DFT results

According to TM, triclinic Sc4La3GaO12 in P-1 has a calculated band gap of 3.04 eV.
According to HSE06, Ga2AlN2P in P3m1 has a volume per atom of 13.7 Å³/atom.
According to HSE06, hexagonal ZrRh2 in P6_3/mmc has a wavenumber of the lowest-lying optical phonon at the Brillouin zone centre (negative if imaginary) of 74.97 cm-1.
According to r²SCAN, orthorhombic Nb2PtPd3 in Pmm2 (remark: without LO-TO splitting) has an ω_max(Γ) of 207 cm-1.
At the r²SCAN level, K2MgZnSTe2 in Cm shows an a-axis lattice constant of 13.95 Å, a b of 4.404 Å, a lattice constant c of 8.217 Å, a density of 3.502 g/cm3, a ⟨d_NN⟩ of 2.677 Å and a cell angle beta (conventional cell) of 121.2 deg.
At the PBEsol level, trigonal WTiC in P-3m1 shows an E_f of -0.49 eV/atom.
According to N12, tetragonal AgPbSeF in P4/nmm (-1.5% (001) biaxial strain) has a wavenumber of the lowest-lying optical phonon at the Brillouin zone centre (negative if imaginary) of 40.38 cm-1, an orientationally averaged electronic relative permittivity ε_r,∞ of 9.981 and a zero-frequency electronic refractive index (directional average) of 3.159.
According to PBEsol, rhombohedral InGaPSb in R3m (+1.2% [0001] uniaxial strain) has an electronic density of states near the Fermi level (within about 0.2 eV) of 0.088 states/eV per atom, a total energy per atom referenced to zero strain of 1.176 meV/atom and a stress along the uniaxial loading direction (positive for tension) of 1.136 GPa.
According to TM, C11b Cr2Al in I4/mmm (+0.8% (110) biaxial strain) has a calculated band gap of 0.00 eV.
At the r²SCAN level, rhombohedral Na3AuSe2 in R-3c (remark: without LO-TO splitting) shows an ω_max(Γ) of 247 cm-1.
At the MS2 level, rhombohedral AlBNAs in R3m (-1% (11-20) biaxial strain) shows a calculated lowest direct bandgap of 1.110 eV.
At the r²SCAN level, monoclinic ZrSnO4 in C2/m shows a max. Γ phonon freq. (computed cell) of 852.5 cm-1 and a mixing enthalpy with respect to C2/m SnO2 and C2/m ZrO2 of -16.32 meV/atom.